Computed values

Formula; Symmetry; System; Theory; Volume calculated with the PBEsol functional [Å3/atom]; PBEsol formation enthalpy ΔHf at 0 K [eV atom⁻¹]
YCoAl2 intermetallic; Cmcm; compare: mixture; PBEsol; 17.19; -0.548